DFT results

Sr2RuH6(1 1 0) surface (Fm-3m), 8.0 Å film | HSE06 | valence band maximum below the vacuum level 4.7 eV
La9AlSn2 (P4/mmm), Pb replacing Sn, 1 in 4 | r2SCAN+SOC | N(E) within ~0.4 eV of EF 1.156 states/eV per atom
ZrMoSi (Pnma), W replacing Mo, 12.5% W | MS-B86bl | N(E) within ~0.4 eV of EF 0.442 states/eV per atom
TaCo6Ge6 (P6/mmm) | PBEsol | N(E) within ~0.4 eV of EF 0.735 states/eV per atom | Voigt–Reuss–Hill shear modulus 114.5 GPa | E_VRH 289.5 GPa | single-crystal elastic constant C11 348.8 GPa | single-crystal elastic constant C12 114.5 GPa | single-crystal elastic constant C13 118.6 GPa
Zr3CN (Imm2) | r²SCAN | bulk modulus B 177 GPa
Nb2Pt2S7Br (Cm), close pair | rVV10 | pair interaction energy E_int (negative values indicate attraction) 0.866 eV
magnesium tungstate (C2/c) | OFR2 | electron effective mass 2.76 m₀
Ti4InBiN2(11-20) surface (P-6m2), 4.8 Å film | HSE06 (remark: doubtful: it includes the strain energy of another functional's geometry) | surface formation energy 1.4 J/m2
chalcopyrite copper aluminum ditelluride, Hf replacing Al, 10% Hf | HISS | computed maximum bandgap in the neighbourhood of the Fermi energy 1.550 eV | computed HOMO-LUMO energy gap ΔEHL 1.550 eV | net magnetic moment of the simulation cell (spin only) 1 Bohr magnetons | largest on-site spin moment 0.615 Bohr magnetons; vs lab value: undoped CuAlTe2 (I-42d): band gap = 2.06 eV (approximate)
Sc2HfIn3(1 0 1) surface (P4/mmm), 9.2 Å film | r2SCAN+D3(BJ)-ATM | work function φ 3.6 eV
Sc2SnAs (R-3m) | optB88-vdW | N(E) within ~0.4 eV of EF 0.401 states/eV per atom
Sr2AlO3H (I4mm) | r²SCAN | cell parameter a 3.754 Å | cell length c 12.84 Å
Mo3Ti2S5Se5 (Cm) | rVV10 | computed band gap 0.0 eV
Mg3HfPd4 (P4/mmm) | PET-OMat-S (machine-learned potential) | V/N 17 Å³ per atom
Cr2WPt (Ama2) | optB86b-vdW (remark: doubtful: it includes the strain energy of another functional's geometry) | mixing enthalpy with respect to Pm-3n Cr3Pt and Pm-3n W3Pt 11.16 meV per atom
Ag2AuGaF6 (C2/m), neutral F vacancy defect (2-fold site), 30-atom cell, from the pure elements | r2SCAN+D3(BJ) | formation energy 4.1 eV